Simulation summary

NaInSn2Br8 [P2/m, #10]; r2SCAN+rVV10; calculated band-gap energy: 1.67 eV
Fe2PSe3 [Pm, #6]; HSE06; calculated band-gap energy: 0.48 eV
La2OSeF2 [P63/m, #176]; HSE06; calculated band-gap energy: 3.59 eV
Ti3InBi5 [P6/mmm, #191]; HSE06; calculated band-gap energy: 0.00 eV
Cs2LaGaCl6 [Fm-3m, #225]; r2SCAN+rVV10; calculated band-gap energy: 3.39 eV
Cs2GaF5 [P4/mmm]; HSE06; calculated band-gap energy: 7.69 eV
Li2AcInO4 [I-42m]; r²SCAN; calculated band-gap energy: 3.28 eV
C8H5CoKO5 [C2/c, #15]; HSE06; calculated band-gap energy: 3.34 eV
Sc2HfP3 [C2/m, #12]; r²SCAN; calculated band-gap energy: 0.00 eV
ordered W0.5Mo0.5Te0.5S1.5 [P3m1, #156]; HSE06; calculated band-gap energy: 0.00 eV
La2Rh4AuGe3 [P-4m2]; r²SCAN; calculated band-gap energy: 0.00 eV
AgNiAlF6 [P-31c]; HSE06; calculated band-gap energy: 4.90 eV
Rh4SiB [C2/c]; r²SCAN; calculated band-gap energy: 0.00 eV
Ba2PtPuO6 [C2/m, #12]; HSE06; calculated band-gap energy: 1.03 eV
ordered Ta1.5Nb0.5Se [P4mm, #99]; HSE06; calculated band-gap energy: 0.00 eV
Bi4Cu3V2O14 [P-1, #2]; HSE06; calculated band-gap energy: 3.55 eV